Computed values

compound; space group; case; method; remark; result
aqueous cleavage of the Si-Sb bond of SiH2(OH)-SbH2 (a cluster model of antimony-doped silicon) by OH⁻; -; 1 M etchant, 3 more waters treated explicitly, associative channel; DLPNO-CCSD(T)/CBS//B3LYP-D4 plus ωB97M-V/SMD solvation; "this method missed its lab check; in ωB97M-V/SMD it lies below a neighboring minimum, so is no barrier from that side"; Gibbs free energy of TS2 (Si–Sb bond cleavage) relative to the separated reactants at 25 °C -5.8 kJ/mol
beta-Ga2O3; C2/m; vacancy of Ga, charge +1, spin 1, on the Ga site with 4 O at a mean 1.84 Å, about C1 symmetry, nucleus: O with 2 Ga at 1.97 to 1.99 Å, with the most spin; PBEsol on HSE06 geometries; "a lower, rearranged state exists; the state is in doubt"; "¹⁷O isotropic hyperfine coupling constant -13.2 MHz; ¹⁷O anisotropic hfi parameter (A∥ − a)/2 -56.6 MHz; ¹⁷O quadrupolar coupling constant CQ -11.4 MHz; ∫(ρ↑ − ρ↓) dV over the atom's Voronoi cell 0.787 electrons"
Pca2_1 Hf₀.₅Zr₀.₅O₂:(Al,Ge) with 12.5% Al and 6.25% Ge on the cation sublattice and 3.12% charge-compensating V_O on the O sublattice; -; fully relaxed, one Hf₁₃Zr₁₃Al₄Ge₂O₆₂ special quasirandom structure (SQS), single-domain, x_1 along the long axis and x_3 along P, with P referenced to fluorite; GGA-PBEsol; "not checked against measurements; the polar phase is strongly distorted"; "C44 69 GPa; C55 38 GPa; C66 82 GPa"
a-HfO₂ with an OH site density of 6.7 sites/nm²; -; "tricarbonyl(trimethylenemethane)ruthenium adsorbed on a full inhibitor layer of aniline (bound by aniline + OH* → C6H6N* + H2O; 4.2 per nm²), at a gas pressure of 10 Pa, in a 1.19 nm² simulation cell"; transition-state theory on HSE06-D3(BJ)//r²SCAN+rVV10; "not checked against measurements; one patch of a glass that a learned potential made; with estimated vibrations"; log10 of the equilibrium site occupancy (fraction of sites) by the intact molecule at 250 °C, neglecting reactions -9.3
self-trapped holes (a peroxide at charge +2) in amorphous In-Ga-Zn oxide (In:Ga:Zn = 1:1:2); -; on atoms within a few Å of an O site at the top of the valence band, originally bonded to Zn at 1.83 Å, Zn at 1.91 Å, Zn at 1.92 Å; DD-PBE0; "a learned potential made the glass; not checked against measurements, and a related check on crystals missed; a single hole may be bound too weakly; one site in one model"; "(+2/+1) thermodynamic transition level below the conduction band edge 2.36 eV; (+1/0) thermodynamic transition level below the conduction band edge 2.26 eV; (+2/+1) thermodynamic transition level above the valence band edge 1.14 eV; (+1/0) thermodynamic transition level above the valence band edge 1.24 eV"
the reactant complex of the gas-phase ligand exchange Ru(EtCp)2 + AlH3 → RuH(EtCp) + AlH2(EtCp); -; singlet; PBE0-D3(BJ)//ωB97X-D3(BJ); not checked against measurements; enthalpy at 298 K with respect to the infinitely separated reactants -45.9 kJ/mol
low-density amorphous InGaZnO₄ (5.53 g/cm³); -; "O atom (bonded to 1 In, 1 Ga and 2 Zn; 2.77 Å from the defect) at interstitial H (charge -1; as a hydroxyl; nearest metals Zn at 2.4 Å, Zn at 2.6 Å, In at 2.8 Å, Zn at 3.2 Å and In at 3.3 Å)"; r²SCAN; "such values missed their lab check; a learned potential made the glass; metals trap two of the electrons, and in HSE06 such forms are almost never as stable as charge +1; the sign means little, as η is near 1"; "C_Q(¹⁷O) -2.04 MHz; asymmetry parameter of the nuclear quadrupole interaction 0.94"
reaction B(CH₃)₃(g) + SiH₄(g) → CH₃B(CH₃)SiH₃(g) + CH₄(g); -; -; PBE0-D3(BJ)//ωB97X-D3(BJ); not checked against measurements; enthalpy of activation at 298 K (singlet pathway, from separated reactants) 102.3 kJ/mol
amorphous InGaZnO_x (In/Ga/Zn molar ratio 4/2/3); -; O atom (bonded to 1 In and 2 Ga at 1.84 to 2.09 Å), defect-free, melt-quenched sample 6; r²SCAN with semicore states; "such values missed their lab check; a learned potential made the glass"; C_Q(¹⁷O) 5.21 MHz
SiO₂(101) (α-cristobalite, single SiOH: 4.9 nm⁻²); -; "surface O atom (bonded to Si, and to Si of the adsorbate; 0.4 Å below the adsorbate-free surface's top heavy atom) beside the adsorbed product of the step O-Si(nPr)Cl2* + H2O → O-Si(nPr)Cl(OH)* + HCl (earlier: Si(nPr)Cl3 binds at O-H and loses Cl as HCl), coverage = 0.61/nm2"; r²SCAN+rVV10; the product may have lower forms; "O-Si bond distance 1.61 angstrom; O(surface)-Si(adsorbate) bond distance 1.62 angstrom"
amorphous InGaZnO_x (In/Ga/Zn molar ratio 1/3/2); -; O atom (bonded to 2 Ga and 1 Zn at 1.82 to 2.02 Å), defect-free, melt-quenched sample 2; HSE06 on r²SCAN geometries; "such values missed their lab check; a learned potential made the glass"; C_Q(¹⁷O) 4.89 MHz
wurtzite GaN with substitutional Zn (2.08% of cations) and substitutional O (2.08% of anions); -; fully relaxed Ga₄₇ZnN₄₇O supercell, one special quasi-random structure; GGA-PBEsol; not checked against measurements; electromechanical coupling factor kt² 1.5 %
non-crystalline In-Zn oxide of metal composition In:Zn = 2:1; -; "O atom (bonded to 4 In; 2.40 Å from the defect) at an O vacancy holding two H (charge 0; as two H on metals; the missing O was bonded to 4 In; nearest metals In at 2.1 Å, In at 2.2 Å, In at 2.7 Å, In at 3.0 Å and In at 3.5 Å)"; HSE06 on r²SCAN geometries; "such values missed their lab check; a learned potential made the glass; the structure isn't a minimum in HSE06"; C_Q(¹⁷O) -2.15 MHz
gas-phase adduct of Al(CH₃)₂Cl with HCl preceding protonolysis to Al(CH₃)Cl₂ and CH₄; -; multiplicity = 1; PBE0-D3(BJ)//ωB97X-D3(BJ); not checked against measurements; enthalpy at 298 K with respect to the infinitely separated reactants -28.9 kJ/mol
tetragonal (P42/nmc) HfO2 with Si on 6.25% of the cation sites; -; clamped to the polar phase's (111) plane at 0% biaxial strain, in its own lowest orientation, one quasi-random Hf30Si2O64 cell; r²SCAN; "the same calculation in r2SCAN+rVV10 missed its lab check; the tetragonal cell is distorted, and is tetragonal only on average"; total energy relative to the ferroelectric orthorhombic (Pca2_1) film -11.6 meV per formula unit
amorphous InGaZnO_x (In/Ga/Zn molar ratio 1/2/1); -; Zn atom (bonded to 4 O at 1.92 to 2.04 Å), defect-free, melt-quenched sample 3; r²SCAN with semicore states; "such values missed their lab check; a learned potential made the glass"; ⁶⁷Zn quadrupole coupling constant (C_Q) 15.9 MHz
Cu₂O(100) with 5.6 bridging OH/nm² (model of native copper oxide); -; "reaction O-[C3H9Si]* + MoCl5 → O-MoCl4* + [C3H9Si]Cl at a full inhibitor layer of (dimethylamino)trimethylsilane (bound by SiMe3(NMe2) + H* → SiC3H9* + C2H7N; 2.8 per nm²), simulation cell cross-section 1.43 nm²"; r²SCAN+rVV10; not checked against measurements; ΔE_rxn (separated reactants → separated products) -1.61 eV
amorphous In-Ga oxide (In:Ga = 1:5); -; "O atom (neighbours Ga at 1.82 Å (which has 4 O), Ga at 1.93 Å (6 O), Ga at 1.98 Å (4 O); 2.76 Å from the defect) at interstitial H (charge -1; as H on metal; nearest metals Ga at 1.7 Å, In at 2.0 Å, Ga at 3.1 Å, Ga at 3.2 Å and Ga at 3.2 Å)"; r²SCAN; "not checked against measurements; a learned potential made the glass; usually not the lowest form at this charge; includes a lasting rearrangement of the glass; without the cell's charged background, about 0.2 eV higher per unit of positive charge; with the core hole its sign may differ"; "initial-state O 1s binding energy relative to the average for oxygen in the defect-free film -0.76 eV; defect-induced initial-state shift in the O 1s binding energy of the same atom -0.45 eV"
third transition state in the aqueous cleavage of the Hf-N bond of Hf(NH2)3-NHHf(NH2)3 (a cluster model of a nitrogen-rich nitride of Hf) by HF2⁻; -; "3 further explicit waters, etchant at 1 mol/L, a path on which the metal first binds the new group; at this point: H transfer"; ωB97M-V/SMD//B3LYP-D4; -; "Wiberg index of the scissile Hf–N bond to the leaving group 0.30; IAO charge on the central Hf atom 1.56 e; leaving-nitrogen IAO charge -0.98 e"
a 4-layer stack of InSe in AbbA BaaB AccA CaaC stacking; -; sites lettered from the bottom, anions in capitals; r²SCAN+rVV10; not checked against measurements; "atom-averaged electrostatic potential of layer 2 minus that of layer 1 (counting from the bottom) 14.7 mV; charge transfer (CT) in electrons from lower layer 1 to upper layer 2 -0.14 ×10¹² cm⁻²; atom-averaged electrostatic potential of layer 3 minus that of layer 2 (counting from the bottom) -1.7 mV; charge transfer (CT) in electrons from lower layer 2 to upper layer 3 0.32 ×10¹² cm⁻²; atom-averaged electrostatic potential of layer 4 minus that of layer 3 (counting from the bottom) -13.7 mV; charge transfer (CT) in electrons from lower layer 3 to upper layer 4 0.10 ×10¹² cm⁻²"
SiMe3Cl adsorbed on Si(111), with one CH3 on each top Si atom; -; coverage 0.87 per nm², intact; RPBE-D3//r²SCAN+rVV10; not checked against measurements; adsorption energy, negative when adsorption is favourable -0.30 eV
breaking of the Nb-O bond in a cluster model of Nb₂O₅, NbO(OH)₂-ONbO(OH)₂, on reaction with F⁻ in the aqueous phase; -; with 3 extra explicit water molecules and 1 M etchant, route where the new group first attaches to the metal; PBE0-D3(BJ)/SMD//B3LYP-D4; "this method missed its lab check; the change with temperature is unreliable; the metal has fewer neighbors than in many solids, so may react far more easily than its film; the metal may hold too few waters; ωB97M-V's barriers on metals are below measured ones; forms with a further bridge, which can be much lower, were left out"; decadic logarithm of the Eyring–Polanyi rate per bond in s⁻¹ at 80 °C with etchant at 1 mol dm⁻³ 6.4
non-crystalline In-Zn oxide of metal composition In:Zn = 1:1; -; "Zn atom (bonded to 4 O; 3.41 Å from the defect) at an O vacancy holding one H (charge +1; as H on metal; the missing O was bonded to 2 In and 1 Zn; nearest metals Zn at 1.9 Å, In at 1.9 Å, In at 2.1 Å, Zn at 3.4 Å and Zn at 3.5 Å)"; r²SCAN; "such values missed their lab check; a learned potential made the glass"; "⁶⁷Zn quadrupole coupling constant (C_Q) 19.9 MHz; asymmetry parameter of the nuclear quadrupole interaction 0.78"
β-Si3N4; P63/m; Pt on Si's site, in its lowest form at each charge; HSE; not checked against measurements; "(0/-1) thermodynamic transition level above the valence band edge 2.07 eV; dε(0/-1)/dP, referenced to the VBM 13 meV/GPa; pressure coefficient of EC − ε(0/-1) 1 meV/GPa"